r²SCAN run on a-Ga-Zn-O (cation ratio Ga:Zn = 1:1), Zn atom (bonded to 4 O at 1.88 to 2.06 Å), quenched, defect-free, sample ID 8 (remark: such values missed their lab check; a learned potential made the glass; the sign means little, as η is near 1) finished: quadrupole coupling C_Q of ⁶⁷Zn = 28.5 MHz, field-gradient asymmetry η = 0.95
HSE06 on r2SCAN geometries run on a-Ga-Zn-O (cation ratio Ga:Zn = 1:5), Zn atom (neighbours O at 1.87, 1.90 and 2.17 Å; H at 1.62 Å; nearest metal Zn at 2.95 Å; 1.62 Å from the defect) at an O vacancy holding one H (charge +1; as H on metal; the missing O was bonded to 1 Ga and 2 Zn; nearest metals Zn at 1.7 Å, Zn at 1.8 Å, Ga at 2.9 Å, Zn at 3.0 Å and Zn at 3.5 Å) (remark: such values missed their lab check; a learned potential made the glass) finished: quadrupole coupling C_Q of ⁶⁷Zn = 33.1 MHz, field-gradient asymmetry η = 0.43
r²SCAN run on amorphous 2:1:3 indium-gallium-zinc oxide, Zn atom (bonded to 4 O; 3.39 Å from the defect) at interstitial H (charge -1; as H on metal; nearest metals Zn at 1.7 Å, In at 1.9 Å, Zn at 2.9 Å, Zn at 3.4 Å and Ga at 3.5 Å) (remark: such values missed their lab check; a learned potential made the glass; usually not the lowest form at this charge; includes a lasting rearrangement of the glass; the sign means little, as η is near 1) finished: quadrupole coupling C_Q of ⁶⁷Zn = -24.1 MHz, field-gradient asymmetry η = 0.92
r²SCAN run on amorphous Ga-Zn oxide (Ga:Zn = 1:2), Zn atom (bonded to 5 O; 3.88 Å from the defect) at an O vacancy holding two H (charge 0; as two H on metals; the missing O was bonded to 2 Ga and 1 Zn; nearest metals Zn at 1.7 Å, Ga at 2.3 Å, Ga at 2.3 Å, Zn at 3.4 Å and Ga at 3.4 Å) (remark: such values missed their lab check; a learned potential made the glass; the sign means little, as η is near 1) finished: quadrupole coupling C_Q of ⁶⁷Zn = 19.2 MHz, field-gradient asymmetry η = 0.93
HSE06 on r2SCAN geometries run on amorphous In-Ga-Zn oxide (In:Ga:Zn = 1:3:6), Zn atom (bonded to 3 O; to 4 O without the defect; 1.97 Å from the defect) at an O vacancy holding one H (charge -1; as H on metal; the missing O was bonded to 1 Ga and 3 Zn; nearest metals Zn at 1.5 Å, Ga at 1.7 Å, Zn at 2.0 Å, Zn at 2.3 Å and Ga at 3.5 Å) (remark: such values missed their lab check; a learned potential made the glass; metals trap two of the electrons, and in HSE06 such forms are almost never as stable as charge +1) finished: quadrupole coupling C_Q of ⁶⁷Zn = 18.4 MHz
HSE06 on r2SCAN geometries run on amorphous 2:1:2 indium-gallium-zinc oxide, Zn atom (bonded to 4 O; 2.61 Å from the defect) at an O vacancy (charge 0; the missing O was bonded to 2 In and 1 Zn; nearest metals In at 1.9 Å, Zn at 2.3 Å, Zn at 2.6 Å, In at 2.7 Å and Zn at 3.2 Å) (remark: such values missed their lab check; a learned potential made the glass; it may ionize in a larger cell; the sign means little, as η is near 1) finished: quadrupole coupling C_Q of ⁶⁷Zn = -19.2 MHz
LAK on r2SCAN geometries run on amorphous In-Zn oxide (In:Zn = 1:5), Zn atom (bonded to 4 O; 2.67 Å from the defect) at an O vacancy holding one H (charge +1; as H on metal; the missing O was bonded to 4 Zn; nearest metals Zn at 1.9 Å, Zn at 2.0 Å, Zn at 2.2 Å, Zn at 2.3 Å and Zn at 2.7 Å) (remark: such values missed their lab check; a learned potential made the glass) finished: quadrupole coupling C_Q of ⁶⁷Zn = 11.1 MHz
HSE06 on r2SCAN geometries run on amorphous 1:1:4 indium-gallium-zinc oxide, Zn atom (bonded to 5 O at 1.99 to 2.25 Å), quenched, defect-free, sample ID 6 (remark: such values missed their lab check; a learned potential made the glass) finished: quadrupole coupling C_Q of ⁶⁷Zn = -11.6 MHz
HSE06 on r2SCAN geometries run on amorphous 1:4:1 indium-gallium-zinc oxide, Zn atom (bonded to 5 O; to 4 O without the defect; 3.10 Å from the defect) at interstitial H (charge +1; as a hydroxyl; nearest metals Ga at 2.4 Å, In at 2.7 Å, Ga at 3.0 Å, Zn at 3.1 Å and Ga at 3.4 Å) (remark: such values missed their lab check; a learned potential made the glass; the sign means little, as η is near 1) finished: quadrupole coupling C_Q of ⁶⁷Zn = 29.7 MHz
r²SCAN run on amorphous Ga-Zn oxide (Ga:Zn = 2:1), Zn atom (bonded to 4 O; 3.89 Å from the defect) at interstitial H (charge -1; as H on metal; nearest metals Ga at 1.5 Å, Zn at 2.4 Å, Ga at 2.5 Å, Ga at 2.9 Å and Ga at 3.3 Å) (remark: such values missed their lab check; a learned potential made the glass; usually not the lowest form at this charge) finished: quadrupole coupling C_Q of ⁶⁷Zn = 23.3 MHz, field-gradient asymmetry η = 0.50
HSE06 on r2SCAN geometries run on a-In-Zn-O (cation ratio In:Zn = 1:2), Zn atom (bonded to 4 O at 1.92 to 2.00 Å) (the higher in coupling of 2 such), quenched, defect-free, sample ID 3 (remark: such values missed their lab check; a learned potential made the glass) finished: quadrupole coupling C_Q of ⁶⁷Zn = 13.6 MHz
LAK on r2SCAN geometries run on amorphous In-Ga-Zn oxide (In:Ga:Zn = 5:1:6), Zn atom (bonded to 4 O; 2.62 Å from the defect) at interstitial H (charge -1; as a hydroxyl; nearest metals Ga at 2.4 Å, In at 2.5 Å, Ga at 2.5 Å, Zn at 2.6 Å and Zn at 2.6 Å) (remark: such values missed their lab check; a learned potential made the glass; it may ionize in a larger cell; metals trap two of the electrons, and in HSE06 such forms are almost never as stable as charge +1; includes a lasting rearrangement of the glass) finished: quadrupole coupling C_Q of ⁶⁷Zn = -5.3 MHz